| Compound | Symmetry | Case | Functional | Remark | Result |
|---|---|---|---|---|---|
| SrMg₂In₉ | P4/mmm | - | HSE | - | density of electronic states g(E) within roughly 0.4 eV on either side of the Fermi level 0.396 states/eV per atom |
| Mo8CP3 | P422 | - | PET-OMat-S (machine-learned potential) | - | mean atomic volume 13.7 A^3/atom |
| Pb₄SnSTe₄(010) | Cm | thickness t = 4.6 Å | HSE03 | - | theoretical band-gap energy 1.48 eV |
| In3Al2P5 | C2/m | (100) surface, 16.2 Å film | HSE | doubtful | work function Φ 4.95 eV |